Calculated properties

fourth intermediate in the aqueous cleavage of the Ge-N bond of GeF3-NH2 (a cluster model of the oxidised surface of a nitride of Ge) by water, 3 further explicit waters, in pure water, associative path; at this point: adduct
functional: B3LYP-D4/C-PCM
length of the Ge–N bond to the leaving group: 2.022 angstrom

first intermediate in the aqueous cleavage of the Ge-N bond of GeF3-NHGe(OH)3 (a cluster model of the oxidised surface of a nitride of Ge) by HF with H3O⁺, 3 further explicit waters, etchant at 1 mol/L, its parts already together, associative path; at this point: adduct
functional: B3LYP-D4/C-PCM
length of the Ge–N bond to the leaving group: 1.804 angstrom
Ge–O bond distance (new bond): 1.971 angstrom
angle between the newly bound group and the leaving group at the reaction center: 90 deg